r2SCAN run on amorphous In-Zn oxide (In:Zn = 1:5), O atom (bonded to 1 In and 2 Zn; 2.91 Å from the defect) at two interstitial H from a split H2 (charge 0; as one H on metal and a hydroxyl; the metals nearest to either H are Zn at 1.6 Å, Zn at 2.4 Å, Zn at 2.5 Å, In at 2.6 Å and In at 2.7 Å) (remark: such values missed their lab check; a learned potential made the glass; includes a lasting rearrangement of the glass) finished: ¹⁷O quadrupole coupling C_Q (eQV_zz/h) = 4.82 MHz, electric field gradient asymmetry parameter = 0.44
r2SCAN run on amorphous In-Ga-Zn oxide (In:Ga:Zn = 1:4:1), O atom (bonded to 1 In and 2 Ga; 2.96 Å from the defect) at an O vacancy holding one H (charge +1; as H on metal; the missing O was bonded to 2 Ga and 1 Zn; nearest metals Ga at 1.9 Å, Ga at 1.9 Å, Zn at 2.3 Å, Zn at 3.6 Å and Zn at 3.7 Å) (remark: such values missed their lab check; a learned potential made the glass) finished: ¹⁷O quadrupole coupling C_Q (eQV_zz/h) = 5.35 MHz, electric field gradient asymmetry parameter = 0.31
LAK on r2SCAN geometries run on amorphous phase of In-Ga-Zn-O with 3:2:1 cation stoichiometry, O atom (bonded to 1 In, 1 Ga and 1 Zn; 2.61 Å from the defect) at an O vacancy (charge +2; the missing O was bonded to 1 In, 2 Ga and 1 Zn; nearest metals In at 2.3 Å, Zn at 2.4 Å, Ga at 2.6 Å, Ga at 2.7 Å and Ga at 3.1 Å) (remark: such values missed their lab check; a learned potential made the glass) finished: ¹⁷O quadrupole coupling C_Q (eQV_zz/h) = 2.56 MHz
r2SCAN run on amorphous Ga2O3, O atom (bonded to 3 Ga; 2.65 Å from the defect) at an O vacancy holding two H (charge +2; as one H on metal and a hydroxyl; the missing O was bonded to 3 Ga; nearest metals Ga at 1.8 Å, Ga at 1.9 Å, Ga at 2.3 Å, Ga at 3.0 Å and Ga at 3.7 Å) (remark: such values missed their lab check; a learned potential made the glass) finished: ¹⁷O quadrupole coupling C_Q (eQV_zz/h) = 6.89 MHz, electric field gradient asymmetry parameter = 0.29
r2SCAN with semicore states run on amorphous In-Zn oxide (In:Zn = 5:1), O atom (bonded to 3 In and 1 Zn at 2.04 to 2.39 Å), defect-free, quenched sample 3 (remark: such values missed their lab check; a learned potential made the glass) finished: ¹⁷O quadrupole coupling C_Q (eQV_zz/h) = 3.75 MHz
r2SCAN with semicore states run on amorphous indium gallium oxide with an atomic In:Ga ratio of 1:2, O atom (bonded to 1 In and 2 Ga at 1.85 to 2.11 Å) (the higher in coupling of 2 such), pristine, quenched model 5 (remark: such values missed their lab check; a learned potential made the glass) finished: ¹⁷O quadrupole coupling C_Q (eQV_zz/h) = 5.86 MHz
r2SCAN with semicore states run on amorphous indium zinc oxide with an atomic In:Zn ratio of 1:2, O atom (bonded to 1 In and 3 Zn at 1.94 to 2.35 Å), pristine, quenched model 5 (remark: such values missed their lab check; a learned potential made the glass) finished: ¹⁷O quadrupole coupling C_Q (eQV_zz/h) = -3.17 MHz
r2SCAN with semicore states run on amorphous indium zinc oxide with an atomic In:Zn ratio of 2:1, O atom (bonded to 3 In and 1 Zn at 2.00 to 2.21 Å), pristine, quenched model 6 (remark: such values missed their lab check; a learned potential made the glass) finished: ¹⁷O quadrupole coupling C_Q (eQV_zz/h) = 3.16 MHz
r2SCAN run on amorphous indium gallium oxide with an atomic In:Ga ratio of 1:5, O atom (bonded to 3 Ga; 2.43 Å from the defect) at interstitial H (charge -1; as H on metal; nearest metals Ga at 1.6 Å, Ga at 2.3 Å, Ga at 2.4 Å, Ga at 2.8 Å and Ga at 3.0 Å) (remark: such values missed their lab check; a learned potential made the glass; usually not the lowest form at this charge) finished: ¹⁷O quadrupole coupling C_Q (eQV_zz/h) = 5.79 MHz, electric field gradient asymmetry parameter = 0.32
LAK on r2SCAN geometries run on amorphous phase of In-Ga-Zn-O with 10:1:1 cation stoichiometry, O atom (bonded to 3 In and 1 Zn; 2.81 Å from the defect) at an O vacancy holding two H (charge +2; as one H on metal and a hydroxyl; the missing O was bonded to 3 In and 1 Ga; nearest metals Ga at 1.8 Å, In at 2.2 Å, In at 2.5 Å, In at 2.8 Å and In at 3.6 Å) (remark: such values missed their lab check; a learned potential made the glass; includes a lasting rearrangement of the glass; the sign means little, as η is near 1) finished: ¹⁷O quadrupole coupling C_Q (eQV_zz/h) = 0.97 MHz
r2SCAN run on amorphous phase of In-Ga-Zn-O with 1:2:1 cation stoichiometry, O atom (bonded to 2 In and 2 Zn; 3.72 Å from the defect) at interstitial H (charge +1; as a hydroxyl; nearest metals Ga at 2.4 Å, Ga at 2.5 Å, In at 2.6 Å, Ga at 2.7 Å and In at 3.0 Å) (remark: such values missed their lab check; a learned potential made the glass; the sign means little, as η is near 1) finished: ¹⁷O quadrupole coupling C_Q (eQV_zz/h) = -1.93 MHz, electric field gradient asymmetry parameter = 0.93
r2SCAN run on amorphous phase of In-Ga-Zn-O with 5:1:3 cation stoichiometry, O atom (bonded to 2 In and 2 Zn; 3.34 Å from the defect) at an O vacancy holding two H (charge 0; as two H on metals; the missing O was bonded to 2 In and 2 Zn; nearest metals In at 2.1 Å, Zn at 2.3 Å, In at 2.4 Å, Zn at 2.6 Å and Zn at 3.7 Å) (remark: such values missed their lab check; a learned potential made the glass) finished: ¹⁷O quadrupole coupling C_Q (eQV_zz/h) = 2.62 MHz, electric field gradient asymmetry parameter = 0.35
LAK on r2SCAN geometries run on amorphous gallium zinc oxide with an atomic Ga:Zn ratio of 1:2, O atom (bonded to 2 Ga and 1 Zn; 2.89 Å from the defect) at interstitial H (charge +1; as a hydroxyl; nearest metals Zn at 2.5 Å, Zn at 2.5 Å, Zn at 2.5 Å, Zn at 2.8 Å and Zn at 2.8 Å) (remark: such values missed their lab check; a learned potential made the glass) finished: ¹⁷O quadrupole coupling C_Q (eQV_zz/h) = 5.12 MHz
LAK on r2SCAN geometries run on amorphous indium gallium oxide with an atomic In:Ga ratio of 1:1, O atom (bonded to 2 In and 1 Ga at 2.00 to 2.13 Å), pristine, quenched model 7 (remark: such values missed their lab check; a learned potential made the glass) finished: ¹⁷O quadrupole coupling C_Q (eQV_zz/h) = 3.47 MHz
HSE06 on r2SCAN geometries run on amorphous gallium zinc oxide with an atomic Ga:Zn ratio of 5:1, O atom (bonded to 3 Ga; to 2 Ga without the defect; 2.85 Å from the defect) at interstitial H (charge -1; as a hydroxyl; nearest metals Ga at 2.4 Å, Ga at 2.6 Å, Ga at 2.7 Å, Zn at 3.0 Å and Ga at 3.2 Å) (remark: such values missed their lab check; a learned potential made the glass; metals trap two of the electrons) finished: ¹⁷O quadrupole coupling C_Q (eQV_zz/h) = 5.42 MHz
LAK on r2SCAN geometries run on amorphous phase of In-Ga-Zn-O with 2:3:1 cation stoichiometry, O atom (bonded to 2 Ga and 1 Zn at 1.83 to 1.97 Å), pristine, quenched model 8 (remark: such values missed their lab check; a learned potential made the glass) finished: ¹⁷O quadrupole coupling C_Q (eQV_zz/h) = 5.06 MHz
r2SCAN run on amorphous indium gallium oxide with an atomic In:Ga ratio of 3:1, O atom (bonded to 3 In and 1 Ga; 3.17 Å from the defect) at an O vacancy with one H 2.3 Å away (charge -1; as H on metal; the missing O was bonded to 4 In; the metals nearest to the vacant site are Ga at 1.6 Å, In at 2.2 Å, In at 2.3 Å, In at 2.6 Å and In at 3.7 Å) (remark: such values missed their lab check; a learned potential made the glass; it may ionize in a larger cell; metals trap two of the electrons, and in HSE06 such forms are almost never as stable as charge +1) finished: ¹⁷O quadrupole coupling C_Q (eQV_zz/h) = -1.98 MHz, electric field gradient asymmetry parameter = 0.70
LAK on r2SCAN geometries run on amorphous Ga-Zn oxide (Ga:Zn = 1:1), O atom (bonded to 1 Ga and 3 Zn; 3.63 Å from the defect) at interstitial H (charge -1; as H on metal; nearest metals Zn at 1.7 Å, Ga at 1.8 Å, Zn at 2.6 Å, Ga at 2.7 Å and Zn at 2.7 Å) (remark: such values missed their lab check; a learned potential made the glass; usually not the lowest form at this charge) finished: ¹⁷O quadrupole coupling C_Q (eQV_zz/h) = -3.55 MHz
LAK on r2SCAN geometries run on amorphous phase of In-Ga-Zn-O with 3:1:1 cation stoichiometry, O atom (bonded to 4 In; to 3 In without the defect; 3.74 Å from the defect) at an O vacancy with one H 3.4 Å away (charge -1; as H on metal; the missing O was bonded to 2 In, 1 Ga and 1 Zn; the metals nearest to the vacant site are In at 1.9 Å, In at 1.9 Å, In at 2.5 Å, Zn at 2.5 Å and Ga at 3.3 Å) (remark: such values missed their lab check; a learned potential made the glass; metals trap two of the electrons, and in HSE06 such forms are almost never as stable as charge +1) finished: ¹⁷O quadrupole coupling C_Q (eQV_zz/h) = -2.88 MHz
LAK on r2SCAN geometries run on amorphous phase of In-Ga-Zn-O with 3:1:2 cation stoichiometry, O atom (bonded to 1 Ga and 3 Zn; 3.72 Å from the defect) at an O vacancy holding one H (charge -1; as H on metal; the missing O was bonded to 3 In; nearest metals In at 1.9 Å, In at 2.2 Å, In at 2.2 Å, Zn at 3.5 Å and Zn at 3.5 Å) (remark: such values missed their lab check; a learned potential made the glass; it may ionize in a larger cell; metals trap two of the electrons, and in HSE06 such forms are almost never as stable as charge +1; includes a lasting rearrangement of the glass) finished: ¹⁷O quadrupole coupling C_Q (eQV_zz/h) = 3.69 MHz
LAK on r2SCAN geometries run on amorphous phase of In-Ga-Zn-O with 1:3:6 cation stoichiometry, O atom (bonded to 1 Ga and 3 Zn; 2.75 Å from the defect) at interstitial H (charge +1; as a hydroxyl; nearest metals Zn at 2.4 Å, Zn at 2.4 Å, Zn at 2.5 Å, In at 2.8 Å and Ga at 2.8 Å) (remark: such values missed their lab check; a learned potential made the glass; includes a lasting rearrangement of the glass) finished: ¹⁷O quadrupole coupling C_Q (eQV_zz/h) = -1.84 MHz
HSE06 on r2SCAN geometries run on amorphous phase of In-Ga-Zn-O with 2:1:2 cation stoichiometry, O atom (bonded to 3 In; 1.64 Å from the defect) at interstitial H (charge -1; as a hydroxyl; nearest metals Zn at 2.4 Å, Zn at 2.5 Å, In at 2.7 Å, In at 2.9 Å and In at 3.0 Å) (remark: such values missed their lab check; a learned potential made the glass; it may ionize in a larger cell; metals trap two of the electrons, and in HSE06 such forms are almost never as stable as charge +1; includes a lasting rearrangement of the glass) finished: ¹⁷O quadrupole coupling C_Q (eQV_zz/h) = 3.86 MHz
LAK on r2SCAN geometries run on amorphous indium gallium oxide with an atomic In:Ga ratio of 2:1, O atom (bonded to 2 In and 1 Ga; 2.72 Å from the defect) at an O vacancy (charge +2; the missing O was bonded to 2 In and 2 Ga; nearest metals In at 1.8 Å, Ga at 2.1 Å, In at 2.2 Å, Ga at 2.6 Å and Ga at 3.4 Å) (remark: such values missed their lab check; a learned potential made the glass; includes a lasting rearrangement of the glass) finished: ¹⁷O quadrupole coupling C_Q (eQV_zz/h) = 4.02 MHz
r2SCAN run on amorphous gallium zinc oxide with an atomic Ga:Zn ratio of 2:1, O atom (bonded to 2 Ga and 1 Zn; 3.95 Å from the defect) at an O vacancy (charge +2; the missing O was bonded to 2 Ga and 1 Zn; nearest metals Zn at 1.9 Å, Ga at 2.5 Å, Ga at 2.8 Å, Ga at 2.8 Å and Ga at 3.2 Å) (remark: such values missed their lab check; a learned potential made the glass) finished: ¹⁷O quadrupole coupling C_Q (eQV_zz/h) = 4.80 MHz, electric field gradient asymmetry parameter = 0.79